DFT results

TiAu4 in I4/m / PBEsol+DMFT / maximum dynamically screened moment of a d shell in the paramagnetic state: 0.353 μB / instantaneous d-shell moment (maximum over sites): 1.686 μB